Calculated properties

We ran SevenNet-l3i5 (machine-learned potential) on monoclinic ordered InAs₀.₂₅P₀.₂₅Sb₀.₅ (Cm) and found that its bulk modulus B is 43 GPa.
When CaAl2S4 (Cccm) is calculated with r²SCAN (remark: doubtful), the mh* (harmonic average over directions) is 0.795 m_0.
When CuCd2GaSe4 (I-4) (-3.6% biaxial strain in the (110) plane) is calculated with GGA-PBEsol, the strain energy per atom is 19.11 meV atom⁻¹ and the mean in-plane stress σ∥ (positive = tensile) is -3.442 GPa.
We ran GGA-PBEsol on Mg2Hg4Se5S (Cm) (+1.5% biaxial strain in the (100) plane) and found that its lowest zone-center optical phonon frequency (negative if imaginary) is 24.09 cm^-1.
We ran GGA-PBEsol on η-AuSn₄ (Ccce) (under uniaxial strain of +1.6% in the [100] direction) and found that its N(E) within ~0.2 eV of EF is 0.455 states/eV per atom and its axial stress under uniaxial loading (tensile positive) is 0.857 GPa.
When MgPb2SnTeS3 (Pm) is calculated with GGA-PBEsol, the bulk modulus B is 46 GPa.
We ran r²SCAN on trigonal CaSe₃Sr₂ (P3̄m1) and found that its mh* (harmonic average over directions) is 0.453 m_0.
When tetragonal AsCaFZn (P4/nmm) is calculated with HLE17, the CBM effective mass is 0.27 m_0.
When orthorhombic ordered AlP₀.₂As₀.₄Sb₀.₄ (Imm2) is calculated with GGA-PBEsol, the lowest zone-center optical phonon frequency (negative if imaginary) is 57.15 cm^-1.
When Ca3AuAl3Ge2 (P-62m) is calculated with r²SCAN (remark: doubtful), the phonon-limited basal-plane resistivity at 300 K is 46.33 uOhm cm, the phonon contribution to the c-axis resistivity at 300 K is 50.68 uOhm cm, the electron-phonon coupling parameter is 0.162 and the electron mean free path λ (300 K) is 17.10 nm.
We ran r²SCAN+D4 on rhombohedral LuNaSSe (R3̄m) and found that its theoretical Eg is 2.83 eV.
When monoclinic Br₄InK₂Tl (P2/m) is calculated with evGW@r²SCAN, the theoretical Eg is 5.07 eV.